Simulation summary

Compound, System, Method, Largest wavenumber from the one-atom partial Hessian (rest of the lattice frozen) [cm^-1], Second-highest vibrational wavenumber from the single-atom partial Hessian (all other atoms frozen) [cm^-1], "ν̃_E (softest axis, all other atoms fixed) [cm^-1]"
elemental silicon, "complex of an interstitial N atom and a substitutional C dopant (N_i–C_Si), charge +1, Cs symmetry, atom: the defect's C, with 4 Si as neighbours", r²SCAN, 660, 529, 505